Calculated properties

AlMe2F adsorbed on α-cristobalite SiO2(101) with 4.9 single silanols per nm², molecularly adsorbed at 0.61 per nm² | r2SCAN+rVV10 | E$_{def}$,surf 0.40 eV | adsorbate distortion energy 0.34 eV | interaction term of the adsorption energy, with adsorbate and surface in their deformed geometries -2.34 eV | change in nonlocal dispersion energy on adsorption -0.22 eV